Simulation summary

formula; symmetry; system; method; remark; ω_max(Γ) [cm-1]
RuCo2PdSi8; P4/mmm; -; SevenNet-l3i5 (machine-learned potential); "doubtful: it relaxed to a cell whose proportions differ from the given one's by over 8%; without LO-TO splitting"; 425
O7 S1 Zr4; Pmm2, #25; -; MACE-MPA-0 (machine-learned potential); without LO-TO splitting; 613
hcp Rh; P63/mmc; +2.4% uniaxial strain along [11-20]; PET-OMat-S (machine-learned potential); without LO-TO splitting; 251
Bi1 Hg2 I1; P3m1, #156; -; SevenNet-0 (machine-learned potential); without LO-TO splitting; 89
Hg1 S2 Zn1; P3m1, #156; -3.6% biaxial strain in the (0001) plane, other dimensions held; Stillinger-Weber (force field); without LO-TO splitting; 484
CSi2; Imm2; -; PET-MAD-S 1.6 (machine-learned potential); without LO-TO splitting; 758
Al1 Ga1 N1 P1; Pm, #6; -; PET-OMat-S (machine-learned potential); without LO-TO splitting; 669
rock-salt SnSb; Fm-3m; -1% uniaxial strain along [001]; DFT (PBEsol); without LO-TO splitting; 104